DFT results

Task: estimate the r²SCAN result for Y2Ir4InSi3 (space group P-4m2).
Answer: unscreened plasma energy of free electrons 3.96 eV, least unscreened plasma energy over polarisations 3.19 eV, lowest plasmon 18.66 eV, sunlight absorbed by an opaque piece 45 %, daylight through a 10 nm film 27 % and width of hyperbolic range 0.00 eV

Task: estimate the r²SCAN result for GdSi (space group Pnma).
Answer: unscreened plasma energy of free electrons 1.93 eV, lowest plasmon 14.92 eV, sunlight absorbed by an opaque piece 53 %, daylight through a 10 nm film 31 % and mean interband ε2 from 800 to 2500 nm 23